First-principles data

crystal; symmetry; system; functional; remark; heat of solution at saturation [eV]; change of volume [Å³ per solute atom]
NbAs; No. 109; isolated Pd impurity; r2SCAN; it replaces Nb; 1.82; 1.5